Computed values

cubic CsFe2F6 | GGA-PBE | maximum local magnetic moment 3.66 μ_B | μ_0M_s 0.00 T | absolute spin polarisation at the Fermi level 0.0 % | energy gain of the FM state over the most stable alternative spin configuration -72 meV per magnetic atom